Task: estimate the RPBE result for an interstitial S atom (S_{i}) in MoSi2 (I4/mmm, no. 139) (remark: not checked against measurements; a host atom left its site as it relaxed; may not be converged with the cell's size).
Answer: ΔE_f relative to the most stable S site (Mo-rich limit set by E_f = 0 for a native defect) 6.10 eV, ΔE_f relative to the most stable S site (Si-rich limit set by E_f = 0 for a native defect) 4.48 eV and defect formation energy relative to the lowest-energy S site, with chemical potentials halfway between their extremes 4.76 eV

Q: What does DFT-PBEsol give for an interstitial S atom (S_{i}) in CoSi (P2_13, no. 198) (remark: not checked against measurements; a host atom left its site as it relaxed; may not be converged with the cell's size)?
A: The ΔE_f relative to the most stable S site (Co-rich limit set by E_f = 0 for a native defect) is 6.17 eV, the ΔE_f relative to the most stable S site (Si-rich limit set by E_f = 0 for a native defect) is 4.13 eV and the defect formation energy relative to the lowest-energy S site, with chemical potentials halfway between their extremes is 5.15 eV.

Q: What does DFT-r2SCAN give for substitutional S (SRu) in Ru (P6_3/mmc, no. 194) (remark: not checked against measurements)?
A: The formation energy relative to the most stable S site is 0.00 eV.